Calculated properties

Compound & Space group & Method & Remark & Magnetic moment per atom [Bohr magnetons per atom] \\
\hline
tetragonal LaPtAuSi2 & No. 107 & DFT-r2SCAN & - & 0.00 \\
tetragonal Cs2PtI5 & No. 123 & r2SCAN+rVV10 & - & 0.00 \\
tetragonal KMgNiF6 & No. 131 & r2SCAN+U & - & 0.00 \\
Rb2MgFeF6 & I4/mmm & DFT-r2SCAN & - & 0.00 \\
Li2NiH6 & P-3m1 & DFT-r2SCAN & - & 0.00 \\
orthorhombic BaRh3O6 & No. 63 & r2SCAN+rVV10 & the magnetic order is undecided & 0.00 \\
orthorhombic La3Co2O7 & No. 44 & r2SCAN+U & the magnetic order is undecided & 0.42 \\
rhombohedral Ac2SeF4 & No. 166 & r2SCANh & - & 0.00 \\